Calculated properties

| formula | space group | system | method | average DOS within approximately ±0.4 eV of the Fermi level [states/eV per atom] | largest atomic spin magnetic moment [Bohr magnetons] | measured |
|---|---|---|---|---|---|---|
| chromium(III) nitride | I4/mmm, no. 139 | -2% axial strain in the [100] direction | TASK | 0.279 | 2.766 | unstrained CrN (NaCl type): ordered moment = 2.4 μB (for Cr, low temperature, neutron diffraction) |